formula & symmetry & system & method & remark & result \\
\hline
isolated neutral C–Ti diatomic system & - & state: lowest found, energy reference: free atoms & scalar-relativistic Hartree-Fock & not checked against measurements & interaction energy (0.8 Å apart) 62.23 eV; interaction energy (0.9 Å apart) 35.29 eV; interaction energy (1 Å apart) 20.24 eV; interaction energy (1.1 Å apart) 11.86 eV; interaction energy (1.2 Å apart) 6.858 eV; interaction energy (1.3 Å apart) 3.969 eV \\
reaction C6H6* → cyclo[CCHCHCHCHCH]* + H* on Si-terminated tetragonal WSi2(112) & - & - & harmonic transition-state theory on RPBE//rev-vdW-DF2 & the reactant is unbound in this method, so this means little & log10 of the forward rate constant in s⁻¹ (200 °C) 5.8; log10 of the forward rate constant in s⁻¹ (300 °C) 7.3; log10 of the forward rate constant in s⁻¹ (400 °C) 8.4 \\
ordered Ge$_{0.25}$Si$_{0.75}$ & P$\bar{4}$m2 & substitutional La on the Si site (La$_\text{Si}$), chemically ordered alloy, 2g lattice site, coordination shell of 2 Si and 2 Ge with mean radius 2.38 Å, atoms exchanged with the pure elemental phases & r2SCAN with HSE06 band edges & not converged with the cell's size; not checked against measurements & formation energy with Fermi level in mid gap 2.19 eV; most stable charge with Fermi level in mid gap 0.00 e \\
one extra H2O molecule (intact or dissociated into two OH groups) in low-density a-InGaZnO$_4$ (5.53 g/cm³) & - & at a site beside a void where it rests at charge 0 as two hydroxyls, with O bonded to In at 2.14 Å, In at 2.21 Å, In at 2.26 Å, and O bonded to In at 2.14 Å, In at 2.20 Å, Fermi level at the conduction band minimum, against water vapour & HSE06 (relaxed in HSE06) & a learned potential made the glass; not checked against measurements, and a related check on crystals missed; without dispersion; one site in one model & formation energy (charge 0) -1.29 eV \\